Simulation summary

Ta₂Hf₃Ca₂O₁₃ (#2) by r²SCAN -> heat of formation -3.47 eV per atom
Ni₆Sc₂B (#225) by r²SCAN -> heat of formation -0.49 eV per atom
BeYNaS₃ (#63) by HSE06 -> heat of formation -1.67 eV per atom
Sc₂BC₂ (#139) by r²SCAN -> heat of formation -0.69 eV per atom